First-principles data

With DFT-PBEsol, we obtain for Ru3Si2B2 (#65) a lowest zone-centre optic mode frequency (negative when imaginary) of -92.71 1/cm.